Computed values

* tetragonal NiAu3 in No. 139: hybrid DFT (HSE06) (remark: doubtful) avg. Fermi velocity vF 9.098 10⁵ m/s
* PtZn2 in P-3m1: HISS (remark: doubtful) avg. Fermi velocity vF 11.05 10⁵ m/s
* tetragonal Hf2MnRh in No. 123, +1.6% uniaxial strain along [110], other dimensions held: DFT (r2SCAN) (remark: doubtful) avg. Fermi velocity vF 4.316 10⁵ m/s
* cubic Ti3Ge in No. 221: r²SCAN+SOC (remark: doubtful) avg. Fermi velocity vF 2.316 10⁵ m/s
* rhombohedral LaBr2 in No. 160: HSE06+D3(BJ) avg. Fermi velocity vF 1.630 10⁵ m/s
* Nb2CuSn in P4/mmm: hybrid DFT (HSE06) (remark: doubtful) avg. Fermi velocity vF 5.503 10⁵ m/s
* cubic PtAg3 in No. 221, +3% uniaxial strain along [111]: MS-PBEl (remark: doubtful) avg. Fermi velocity vF 8.840 10⁵ m/s
* ZrZnSb2 in Amm2, on the lattice of ZrAlSb2: DFT (r2SCAN) (remark: doubtful) avg. Fermi velocity vF 5.288 10⁵ m/s
* tetragonal ZrTiLiIn in No. 99: hybrid DFT (HSE06) (remark: doubtful) avg. Fermi velocity vF 3.086 10⁵ m/s
* orthorhombic ScCoC2 in No. 38: TM (remark: doubtful) avg. Fermi velocity vF 2.291 10⁵ m/s
* tetragonal In2SnPb in No. 119, +2% uniaxial strain along [010], other dimensions held: DFT (LDA) (remark: doubtful) avg. Fermi velocity vF 10.01 10⁵ m/s
* cubic SrCaZnGa in No. 216: OFR2 (remark: doubtful) avg. Fermi velocity vF 5.933 10⁵ m/s
* rhombohedral La2GaSe in No. 166: r²SCAN+SOC (remark: doubtful) avg. Fermi velocity vF 4.333 10⁵ m/s
* hexagonal RhSn in No. 194: optB88-vdW (remark: doubtful) avg. Fermi velocity vF 7.491 10⁵ m/s
* cubic V2MoRu in No. 225: SG4 (remark: doubtful) avg. Fermi velocity vF 3.173 10⁵ m/s
* Au3Li in P4/mmm, on the lattice of Au3Zn: DFT (r2SCAN) (remark: doubtful) avg. Fermi velocity vF 9.583 10⁵ m/s
* cubic CdSn in No. 221: rVV10 (remark: doubtful) avg. Fermi velocity vF 12.14 10⁵ m/s
* VAgGa2 in P4/mmm: DFT (r2SCAN) (remark: doubtful) avg. Fermi velocity vF 4.139 10⁵ m/s
* cubic V2MoFe in No. 225: HSEsol (remark: doubtful) avg. Fermi velocity vF 3.649 10⁵ m/s
* rhombohedral HfNbC2 in No. 166, +1% biaxial strain in the (11-20) plane: hybrid DFT (HSE06) avg. Fermi velocity vF 7.384 10⁵ m/s
* L21 HfAu2In: WC (remark: doubtful) avg. Fermi velocity vF 7.985 10⁵ m/s
* cubic MgLaAuGa in No. 216: WC avg. Fermi velocity vF 6.574 10⁵ m/s
* cubic CdLaAuGa in No. 216: DFT (PBEsol) (remark: doubtful) avg. Fermi velocity vF 8.395 10⁵ m/s
* hexagonal TaPdGe in No. 187: DFT (PBEsol) (remark: doubtful) avg. Fermi velocity vF 3.257 10⁵ m/s